Calculated properties

a-Ge0.3333O0.6667, H_i, avg. over sites by HSE06 (remark: this method failed its lab check; a learned potential made the glass) -> (+/0) donor level above the valence band 4.28 eV, (+/0) donor level below the conduction band 0.95 eV, (0/−) acceptor level above the valence band 3.94 eV, (0/−) acceptor level below the conduction band 1.28 eV, (+/−) transition level above the valence band 4.11 eV, (+/−) transition level below the conduction band 1.11 eV
a-Zr0.3333O0.6667, Pb_Zr, avg. over sites by r²SCAN (remark: the same calculation in HSE06 failed its lab check; a learned potential made the glass) -> (+/0) donor level above the valence band 0.30 eV, (0/−) acceptor level above the valence band 2.22 eV, (−/2−) double acceptor level above the valence band 1.71 eV, (0/2−) transition level above the valence band 1.97 eV
a-Al0.4O0.6, As_Al, avg. over sites by r²SCAN (remark: the same calculation in HSE06 failed its lab check; a learned potential made the glass) -> (2+/+) double donor level above the valence band 1.52 eV, (+/0) donor level above the valence band 0.99 eV, (0/−) acceptor level above the valence band 3.69 eV, (2+/0) transition level above the valence band 1.25 eV
a-In0.1429Ga0.1429Zn0.1429O0.5714, Sb_In, avg. over sites by HSE06 (remark: this method failed its lab check; a learned potential made the glass) -> (+/0) donor level above the valence band 1.81 eV, (+/0) donor level below the conduction band 0.88 eV, (2+/0) transition level above the valence band 2.23 eV, (2+/0) transition level below the conduction band 0.46 eV